First-principles data

GaZn2Y [Cmcm, No. 63], start: PBEsol | G0W0 from PBEsol | excited-electron lifetime at 2 eV from one-shot GW on top of PBEsol 8.2 fs | inelastic mean free path λ for electrons at 2 eV from one-shot GW with a PBEsol starting point 4.3 nm | inelastic lifetime τ of 2 eV holes from PBEsol-based G0W0 3.6 fs | inelastic mean free path λ_h for holes at 2 eV from one-shot GW with a PBEsol starting point 2.1 nm | inelastic mean free path λ for electrons at 5 eV from one-shot GW with a PBEsol starting point 0.9 nm